DFT results

Crystal; Method; Remark; D(0 K) [eV]
breakup of the free HfCl(NH2)3⁻ ion into separated HfCl(NH2)2 and NH2⁻ fragments; ωB97M-V//ωB97X-D3(BJ); "not checked against measurements; the ion is at best metastable; a dipole-bound anion wouldn't show in this basis"; 3.61
the gas-phase dissociation GaFCl2⁻ → GaFCl + Cl⁻; ωB97M-V//ωB97X-D3(BJ); not checked against measurements; 2.41
gas-phase dissociation SiCpH2⁻ (rearranged) → SiH2⁻ + Cp; ωB97M-V//ωB97X-D3(BJ); not checked against measurements; 2.59
the gas-phase dissociation HfCp2(OMe)2⁺ → HfCp2(OMe)⁺ + OCH3; ωB97M-V//ωB97X-D3(BJ); not checked against measurements; 2.07
gas-phase dissociation SiF3(OtBu)⁺ → SiF2(OtBu)⁺ + F; ωB97M-V//ωB97X-D3(BJ); not checked against measurements; 4.27
gas-phase dissociation SnMe3(CF3)⁻ → SnMe2(CF3)⁻ + CH3; ωB97M-V//ωB97X-D3(BJ); "not checked against measurements; the ion is at best metastable; a dipole-bound anion wouldn't show in this basis"; 0.56
the gas-phase dissociation SnBrI2⁻ → SnBrI⁻ + I; ωB97M-V//ωB97X-D3(BJ); not checked against measurements; 2.98
reaction Si(SiH3)Cl3⁺(g) → SiCl3(g) + SiH3⁺(g); ωB97M-V//ωB97X-D3(BJ); not checked against measurements; 1.59
reaction Ta(SH)4⁺(g) → Ta(SH)3(g) + SH⁺(g); ωB97M-V//ωB97X-D3(BJ); "not checked against measurements; a ground state's spin is unsure"; 7.11
gas-phase dissociation Hf(NEt2)4⁺ → Hf(NEt2)3⁺ (rearranged) + NEt2; ωB97M-V//ωB97X-D3(BJ); not checked against measurements; 1.99
gas-phase fragmentation [Si(CF3)Cl]⁺ → [SiCl]⁺ + CF3; ωB97M-V//ωB97X-D3(BJ); not checked against measurements; 0.65
gas-phase fragmentation [Ni(PF3)3]⁺ → [Ni(PF3)2]⁺ + PF3; ωB97M-V//ωB97X-D3(BJ); "not checked against measurements; the double hybrid and the other functionals disagree"; 0.86
reaction Hf(NCO)⁺(g) → Hf⁺(g) + NCO(g); ωB97M-V//ωB97X-D3(BJ); "not checked against measurements; spin-contaminated; an atom's spin-orbit lowering may be too small"; 4.99
gas-phase dissociation HfCl3(OPh)⁺ → HfCl3⁺ + OPh; ωB97M-V//ωB97X-D3(BJ); not checked against measurements; 3.90
the gas-phase dissociation RhI3⁻ → RhI2 + I⁻; ωB97M-V//ωB97X-D3(BJ); "not checked against measurements; the double hybrid and the other functionals disagree; a ground state's spin is unsure"; 2.41
reaction FeS2⁺(g, rearranged) → FeS⁺(g) + S(g); ωB97M-V//ωB97X-D3(BJ); "not checked against measurements; unsure, as CCSD(T) disagrees; spin-contaminated; a ground state's spin is unsure"; 4.04